AsSb (P21/m) | PBEsol+D3(BJ) (remark: doubtful: it includes the strain energy of another functional's geometry) | relative energy E_rel (reference: C2/m structure) 155.6 meV/atom
sodium metathioantimonite (P4/mmm) | r2SCAN | relative energy E_rel (reference: C2/m structure) 112.5 meV/atom
CaCu2Sn2 (P4/nmm) | HSE06 (remark: doubtful: it includes the strain energy of another functional's geometry) | relative energy E_rel (reference: C2/m structure) 35.72 meV/atom
wurtzite InSb (P63mc) | OFR2 | relative energy E_rel (reference: C2/m structure) -278.7 meV/atom